Calculated properties

Calculations on an O atom (bonded to 3 In and 1 Ga; 2.92 Å from the defect) at interstitial H (charge -1; as H on metal; nearest metals In at 1.9 Å, In at 1.9 Å, Ga at 2.8 Å, Ga at 2.9 Å and In at 3.2 Å) in amorphous In-Ga-Zn-O (In:Ga:Zn = 4:2:3) with r²SCAN (remark: such values missed their lab check; a learned potential made the glass; usually not the lowest form at this charge; the sign means little, as η is near 1) yield a ¹⁷O C_Q of 1.08 MHz and a quadrupolar asymmetry parameter η_Q of 0.98. Calculations on an O atom (bonded to 2 In, 1 Ga and 1 Zn; 3.86 Å from the defect) at interstitial H (charge -1; as H on metal; nearest metals Zn at 1.7 Å, Zn at 1.7 Å, Zn at 2.7 Å, In at 2.9 Å and Zn at 3.0 Å) in amorphous In-Ga-Zn oxide (In:Ga:Zn = 1:1:2) with r²SCAN (remark: such values missed their lab check; a learned potential made the glass; usually not the lowest form at this charge) yield a ¹⁷O C_Q of -3.02 MHz and a quadrupolar asymmetry parameter η_Q of 0.58.